DFT results

Task: estimate the LDA result for trigonal Ge2SbAuTe5 in P3m1 ((0001) biaxial strain, ε = +1%).
Answer: DOS near EF (about ±0.2 eV) 0.675 states/eV per atom

Task: estimate the GGA-PBEsol result for trigonal In3AlGa2N6 in P31m.
Answer: calculated E_gap 0.68 eV

Task: estimate the revPBE result for cubic TiMoMn2 in Fm-3m.
Answer: calculated E_gap 0.00 eV

Task: estimate the GGA-PBE result for monoclinic Sc4YAlN6 in C2/m.
Answer: G_VRH 134.3 GPa, Young's modulus (Voigt–Reuss–Hill average) 325.8 GPa, polycrystalline Poisson's ratio ν (Hill average) 0.213, longitudinal sound velocity vl (polycrystalline) 9.026 km s⁻¹ and transverse acoustic velocity vT in polycrystalline form 5.451 km s⁻¹

Q: What does GGA-PBEsol give for a sheet of MoSe2?
A: The ionization potential (IP) is 5.35 eV.

In the lab, unstrained ZrO2 (baddeleyite, P21/c) shows a size of the birefringence of 0.07 (single crystal, at 589 nm). In the lab, unstrained ZrO2 (phase not stated) shows an electronic permittivity of 4.84 and a refractive index of 2.19.
Task: estimate the GGA-PBEsol result for anatase-type ZrO2 (uniaxial [001] strain of +1%, laterally clamped).
Answer: frequency of the lowest Γ-point optical mode (negative values denote imaginary frequencies) 127.6 cm⁻¹, average ε∞ 4.476, long-wavelength refractive index n∞ averaged over polarisation directions 2.116 and optical birefringence (extraordinary minus ordinary) -0.048

Task: estimate the GGA-PBEsol result for orthorhombic ordered GaP0.25As0.5Sb0.25 in Pmm2.
Answer: calculated E_gap 0.26 eV

Task: estimate the GLLB-SC result for rhombohedral NaYF4 in R-3m (at p = 5 GPa).
Answer: calculated E_gap 12.46 eV

Task: estimate the GGA-PBEsol result for a freestanding sheet of CrTe2 (remark: not the ground state).
Answer: workfunction 5.08 eV

Q: What does LAK give for PbHfO3 in I4/mcm (remark: doubtful: it includes the strain energy of another functional's geometry)?
A: The relative energy vs. the Imma polymorph is 5.04 meV/atom.

Task: estimate the GGA-PBE result for tetragonal Ba2FeTaO6 in P4/mmm (uniaxial strain ∥ [100]: -2.4%) (remark: not the ground state).
Answer: net magnetic moment μ 0.41 μ_B/atom

Task: estimate the LDA result for Ag3CuCl2Br2 in R-3m.
Answer: G_VRH 8.81 GPa, Young's modulus (Voigt–Reuss–Hill average) 25.44 GPa, stiffness matrix element C11 85.76 GPa, stiffness matrix element C12 62.67 GPa and stiffness matrix element C13 75.50 GPa

Q: What does r²SCAN give for orthorhombic ordered BeSn0.5Si0.5N2 in Aem2 (remark: doubtful: it includes the strain energy of another functional's geometry)?
A: The total energy with respect to the I-4-ordered phase is 49.79 meV/atom.

Q: What does GGA-PBEsol give for monoclinic ordered Ba0.5Sr0.5GaAs in Pm (remark: doubtful: the gap is so narrow that the bands may be crossed or inverted)?
A: The calculated minimum direct band gap is 0.661 eV.

Task: estimate the GGA-PBEsol result for Nb3CN2 in C2/m.
Answer: ΔHf -1.03 eV per atom

Q: What does r²SCAN give for Ga2PAs in P3m1 (+4.5% shear strain between [11-20] and [1-100]) (remark: doubtful)?
A: The CBM effective mass is 0.17 m0.